DFT results

With GFN1-xTB (tight binding), we obtain for InAl5As6 in Pmm2 a cell volume per atom of 22.3 Å³/atom.
Calculations on Ag2NiSn in F-43m (-0.5% uniaxial strain parallel to [001]) with WC yield a cell volume per atom of 16.5 Å³/atom.